Calculated properties

Formula, System, Theory, Remark, 0/-1 trap level above the valence band edge of amorphous InGa3Zn2O8 [eV], "E_c − E(0/-1), amorphous InGa3Zn2O8 [eV]", 0/-1 trap level above the valence band edge of amorphous HfO2 [eV], "E_c − E(0/-1), amorphous HfO2 [eV]"
Zn on Hf's site near the interface of amorphous HfO2 on amorphous InGa3Zn2O8, "5.6 Å into the amorphous HfO2 from interface 2, at a site bonded to 7 O", HSE06, one site in one model; a metastable level; includes a wider rearrangement of the stack; involves a charge at which the stack's own anions bond to each other; not converged with the cell's size; this method missed its lab check, 1.57, 1.30, 1.46, 4.09